Simulation summary

According to MACE-MPA-0 (machine-learned potential), Sr2CaInO in P4/mmm (remark: without LO-TO splitting) has a maximum zone-center phonon frequency (no LO-TO splitting) of 251 cm^-1.